Calculations on the (C$_{Al}$–Y$_{Al}$) defect complex in alpha-Al$_{2}$O$_{3}$ (charge +2, spin 1/2, about C1 symmetry, nucleus: O with 4 Al at 1.88 to 2.05 Å, 2.34 Å from the atom with the most spin) with DD-PBE0 on HSE06 geometries yield an isotropic ¹⁷O hyperfine coupling a of -40.3 MHz, an axial ¹⁷O hyperfine coupling b (A∥ = a + 2b) of -36.5 MHz, a quadrupole coupling eQVzz/h of ¹⁷O of -1.70 MHz and a net spin on the atom (in its Voronoi cell) of 0.209 electrons. Calculations on the (La$_{Hf}$–Li$_{i}$) defect complex in monoclinic HfO$_{2}$ (charge +2, spin 1, about C1 symmetry, nucleus: O with 2 Hf at 2.05 to 2.10 Å, 1 O at 2.10 Å and 1 La at 2.35 Å, 3.31 Å from the atom with the most spin) with r²SCAN on HSE06 geometries (remark: in a test radical the isotropic part was over 25% off the all-electron value) yield an isotropic ¹⁷O hyperfine coupling a of -38.3 MHz and an axial ¹⁷O hyperfine coupling b (A∥ = a + 2b) of -37.7 MHz. Calculations on C on O's site next to Ga on Zr's site in monoclinic ZrO2 [P21/c] (charge 0, spin 1/2, on the O site with 3 Zr at a mean 2.09 Å, about C1 symmetry, nucleus: O with 3 Zr at 2.10 to 2.19 Å, 2.77 Å from the atom with the most spin) with PBEsol on HSE06 geometries (remark: this charge is never the stable one) yield an isotropic ¹⁷O hyperfine coupling a of -10.6 MHz, an axial ¹⁷O hyperfine coupling b (A∥ = a + 2b) of -6.23 MHz, a quadrupole coupling eQVzz/h of ¹⁷O of 0.36 MHz and a net spin on the atom (in its Voronoi cell) of 0.043 electrons.